Formula & Space group & Case & Theory & Remark & Result \\
\hline
Cr$_{2}$ZrTiN$_{4}$ & C2/m & spin spiral with a rotation angle of 120° & DFT (PBEsol) & - & mean distance to the nearest neighbour 2.055 Å \\
PbCdSnTe$_{3}$ & P3m1 & +2.4% isotropic strain within the (0001) plane & vdW-DF3-opt2 & - & volume 31.9 Å³/atom \\
BaAlBr$_{6}$ & Fm$\bar{3}$m & - & r2SCAN meta-GGA & - & density 2.951 g/cm³; mean distance to the nearest neighbour 2.565 Å; lattice constant a 11.32 Å; mean distance from the Ba site to its 6 nearest neighbours 3.181 Å \\
SrGaSiH & P3m1 & +2.4% isotropic strain within the (10$\bar{1}$0) plane & PBE0 & - & lowest optical phonon at the zone centre (negative if imaginary) 116.2 cm⁻¹ \\
Zr$_{6}$CSb & R$\bar{3}$ & - & r²SCAN+SOC & - & volume 21.0 Å³/atom \\
HfFeBC & P4/nmm & - & r2SCAN meta-GGA & not the ground state & density of states within about 0.2 eV of the Fermi level 0.346 states/eV per atom; spin polarisation near the Fermi level -15.92 %; largest spin moment on one atom 1.858 μB \\
Cu2SnAs2 & I-42d & - & PBEsol+D3 & - & formation energy 0.16 eV/atom \\
HfSn$_{3}$S$_{7}$Se & R3m & -1.6% isotropic strain within the (0001) plane & M06-2X & - & calculated smallest direct gap 4.021 eV \\